Simulation summary

TASK gives triclinic Cd<sub>2</sub>SnSiAsSb<sub>3</sub> in No. 1 a hole mass (harmonic mean over directions) of 0.103 m_e. PBEsol+D3 gives orthorhombic GaAlB<sub>2</sub>N<sub>4</sub> in No. 38 a hole mass (harmonic mean over directions) of 0.612 m_e. r2SCAN meta-GGA gives orthorhombic YAlO<sub>3</sub> in No. 74 (remark: doubtful) a hole mass (harmonic mean over directions) of 1.023 m_e. r²SCAN+SOC predicts that Li3AgI4 in I-42m has a hole mass (harmonic mean over directions) of 0.780 m_e. rev-vdW-DF2 gives trigonal BaSn<sub>2</sub>Te<sub>3</sub> in No. 164 a hole mass (harmonic mean over directions) of 0.221 m_e. GGA-PBEsol gives ScTaN2O in Ima2 a hole mass (harmonic mean over directions) of 0.379 m_e, a shear modulus (Hill average) of 113.0 GPa, a Young's modulus (Hill average) of 291.6 GPa, a Poisson's ratio (Hill average) of 0.290 and a longitudinal speed of sound in a polycrystal of 7.005 km/s. GGA-PBEsol gives orthorhombic RbAuSeS in No. 26 a hole mass (harmonic mean over directions) of 4.137 m_e, a shear modulus (Hill average) of 12.09 GPa, a Young's modulus (Hill average) of 31.10 GPa, a highest zone-centre vibration of the computed cell of 314.1 cm⁻¹, an energy of mixing from RbAuS2 and RbAuSe2 in the P4/mbm structure of 2.781 meV/atom and a Poisson's ratio (Hill average) of 0.286. vdW-DF3-opt2 predicts that tetragonal Mg<sub>2</sub>CdZnO<sub>4</sub> in No. 115 (remark: doubtful) has a hole mass (harmonic mean over directions) of 0.711 m_e. TASK predicts that YTeH in P63/mmc has a hole mass (harmonic mean over directions) of 0.280 m_e. TASK predicts that trigonal HfN<sub>2</sub>O<sub>6</sub>F<sub>2</sub> in No. 164 (remark: doubtful) has a hole mass (harmonic mean over directions) of 2.427 m_e. r2SCAN meta-GGA gives monoclinic Sc<sub>2</sub>SnSe<sub>3</sub>S in No. 8 a hole mass (harmonic mean over directions) of 0.581 m_e, a highest zone-centre vibration of the computed cell of 306.2 cm⁻¹ and an energy of mixing from Sc2SnSe4 and Sc2SnS4 in the C2/m structure of -3.118 meV/atom. DFT-LDA gives RbInSnBr6 in P312 (remark: doubtful) a hole mass (harmonic mean over directions) of 5.586 m_e. rVV10 gives rhombohedral BaSn<sub>2</sub>I<sub>6</sub> in No. 166 a hole mass (harmonic mean over directions) of 1.737 m_e, a shear modulus (Hill average) of 6.72 GPa, a Young's modulus (Hill average) of 17.65 GPa, an elastic constant C11 of 25.59 GPa and an elastic constant C12 of 11.17 GPa. vdW-DF2 gives Sr2Al2Si2P3N3 in P1 a hole mass (harmonic mean over directions) of 0.655 m_e and an energy of mixing from SrAlSiN3 and SrAlSiP3 in the P21 structure of 106.0 meV/atom. HISS+SOC predicts that tetragonal CsCuC<sub>2</sub> in No. 123 (remark: doubtful) has a hole mass (harmonic mean over directions) of 0.943 m_e. GGA-PBEsol predicts that monoclinic KLi<sub>2</sub>SbSe<sub>3</sub>S in No. 8 has a hole mass (harmonic mean over directions) of 1.087 m_e, a shear modulus (Hill average) of 11.94 GPa, a Young's modulus (Hill average) of 30.69 GPa, a highest zone-centre vibration of the computed cell of 356.6 cm⁻¹, an energy of mixing from KLi2SbSe4 and KLi2SbS4 in the I-42m structure of 1.953 meV/atom and a Poisson's ratio (Hill average) of 0.285. GGA-PBEsol predicts that monoclinic Cs<sub>2</sub>HfBr<sub>2</sub>I<sub>4</sub> in No. 12 (remark: doubtful) has a hole mass (harmonic mean over directions) of 0.802 m_e. SCAN+rVV10 predicts that CaSiF6 in Fm-3m (remark: doubtful) has a hole mass (harmonic mean over directions) of 4.738 m_e. DFT-LDA predicts that orthorhombic Sc<sub>2</sub>InAlN<sub>4</sub> in No. 65 has a hole mass (harmonic mean over directions) of 0.303 m_e, a shear modulus (Hill average) of 153.1 GPa, a Young's modulus (Hill average) of 373.8 GPa, a Poisson's ratio (Hill average) of 0.221 and a longitudinal speed of sound in a polycrystal of 8.693 km/s. AM05 predicts that LiZnAsO4 in I-4 has a hole mass (harmonic mean over directions) of 3.106 m_e. TASK gives GaAlPSb in P2221 a hole mass (harmonic mean over directions) of 0.230 m_e. vdW-DF3-opt2 gives monoclinic SrV<sub>2</sub>O<sub>6</sub> in No. 12 (remark: doubtful: it relaxed to a cell whose proportions differ from the given one's by over 8%) a hole mass (harmonic mean over directions) of 3.681 m_e. GGA-PBEsol gives CdH6NaSc in P-6 a hole mass (harmonic mean over directions) of 1.675 m_e, a shear modulus (Hill average) of 24.94 GPa, a Young's modulus (Hill average) of 63.09 GPa, a Poisson's ratio (Hill average) of 0.265 and a longitudinal speed of sound in a polycrystal of 4.683 km/s. MS0 predicts that triclinic ordered GaSe<sub>0.75</sub>S<sub>1.25</sub> in No. 1 has a hole mass (harmonic mean over directions) of 1.334 m_e. HSE06 hybrid DFT gives rhombohedral NaRhSe<sub>2</sub> in No. 166 (remark: doubtful) a hole mass (harmonic mean over directions) of 0.964 m_e. r2SCAN meta-GGA gives HfTa2O7 in Pa-3 a hole mass (harmonic mean over directions) of 4.875 m_e. r²SCAN+D3(BJ)-ATM predicts that trigonal BaSrAl<sub>4</sub>O<sub>8</sub> in No. 162 has a hole mass (harmonic mean over directions) of 2.324 m_e. r2SCAN meta-GGA gives As2TlO4F in C2/m (remark: doubtful: it relaxed to a cell whose proportions differ from the given one's by over 8%) a hole mass (harmonic mean over directions) of 0.914 m_e. r2SCAN meta-GGA predicts that AuSbO2 in P21/m has a hole mass (harmonic mean over directions) of 1.632 m_e, a shear modulus (Hill average) of 14.65 GPa, a Young's modulus (Hill average) of 39.18 GPa, a highest zone-centre vibration of the computed cell of 622.0 cm⁻¹, a Poisson's ratio (Hill average) of 0.337 and a longitudinal speed of sound in a polycrystal of 2.582 km/s. r²SCAN+D3(BJ) predicts that trigonal SrV<sub>2</sub>PdS<sub>8</sub> in No. 147 has a hole mass (harmonic mean over directions) of 1.003 m_e. HSE06 hybrid DFT predicts that monoclinic Mg<sub>3</sub>GeC<sub>2</sub>N<sub>6</sub> in No. 12 has a hole mass (harmonic mean over directions) of 1.027 m_e. rMS-RPBEl gives MgZnGe2O6 in C2/c (remark: doubtful) a hole mass (harmonic mean over directions) of 2.777 m_e.